Simulation summary

compound & symmetry & method & remark & result \\
\hline
LuCu4In & F-43m & LAK & doubtful: it includes the strain energy of another functional's geometry & formation energy -0.3 eV per atom \\
CaScZnGa & F-43m & GGA-PBEsol & - & lowest optical phonon at the zone centre (negative if imaginary) 106.5 cm⁻¹; electron-phonon coupling constant λ 0.315; electrons' mean free path at 300 K 7.780 nm \\
Mg3Sr3As4P2 & P-62m & GGA-PBEsol & doubtful: the cells may differ in a second way, such as a distortion that only some of them made, so their differences needn't come from the stated change & formation energy -0.7 eV per atom \\
AlGa₂BN₄ & P4̄2m, no. 111 & r²SCAN & - & hole mass (harmonic mean over directions) 0.601 m_e; shear modulus (Hill average) 151.0 GPa; Young's modulus (Hill average) 372.8 GPa; elastic constant C11 374.1 GPa; elastic constant C12 162.4 GPa \\